Computed values

Formula; Space group; Case; Method; Remark; Result
MgSc2SiO6; R-3; -; PBEsol; -; volume 9.9 Å³/atom
tetragonal Mo3Ta4; I4/mmm, No. 139; -; PET-MAD-S 1.6 (machine-learned potential); -; lowest optical phonon at the zone centre (negative if imaginary) 64.36 cm⁻¹
ScSb3Se4Te2; Cm; -2% uniaxial strain along [010]; GW (G₀W₀@r2SCAN); -; calculated band gap 1.00 eV
orthorhombic C2Cl4N3P; Cmcm, No. 63; at 0.5 GPa; HSE06+D3; -; "longest distance from N to its first shell of neighbours 1.331 Å; change in volume -5.100 %"
triclinic Cu3As2O8; P-1, No. 2; -1.5% uniaxial strain along [100]; r2SCAN; not the ground state; magnetic moment 0.23 μB/atom
rhombohedral Cr2TaTiC4; R-3m, No. 166; -; PET-OMat-S (machine-learned potential); -; "elastic constant C44 164.9 GPa; Poisson's ratio (Hill average) 0.253; longitudinal speed of sound in a polycrystal 7.333 km/s; transverse speed of sound in a polycrystal 4.220 km/s; elastic Debye temperature 653.3 K"
TiW; P42/mmc; -; r2SCAN; -; volume 16.1 Å³/atom
Sc2Ti2O7; Fd-3m; at 8 GPa; mBJ; -; calculated smallest direct gap 3.628 eV